rev-vdW-DF2 predicts that the reaction Ru(C6H6)(chd)* → Ru(cyclo[CH2CHCHCHCHCH])(C6H6)* + H* on Ru(0001) precovered with 7.5 NH per nm² (1.59 nm² cell, chd: 1,3-cyclohexadiene) (remark: this method missed its lab check on clean surfaces' barriers; it binds differently on the clean surface) has an E_TS(covered) − E_TS(clean), both relative to the gas phase of 0.55 eV. rev-vdW-DF2 predicts that the elementary step H2* → 2H* on Mo(110) with a Cl precoverage of 8.9 × 10¹⁴ atoms/cm² (1.12 nm² cell) (remark: this method missed its lab check on clean surfaces' barriers; it binds differently on the clean surface) has an E_TS(covered) − E_TS(clean), both relative to the gas phase of 0.86 eV. rev-vdW-DF2 gives the reaction Rh(C2H4)2(Cp)* + O* → Rh(cyclo[CCHCHCHCH])(C2H4)2* + OH* on Rh(111) precovered with 5.1 O per nm² (1.57 nm² cell) (remark: this method missed its lab check on clean surfaces' barriers; the clean surface's cell may differ in width) an E_TS(covered) − E_TS(clean), both relative to the gas phase of 0.45 eV. RPBE//rev-vdW-DF2 gives H2* dissociation to 2 H* on CH2CHCH2/Ir(111) at a coverage of 2.9 CH2CHCH2/nm² (1.03 nm² cell) (remark: the saddle is mainly another motion than the bond's breaking; the clean surface's value is doubtful) an E_TS(covered) − E_TS(clean), both relative to the gas phase of 0.13 eV.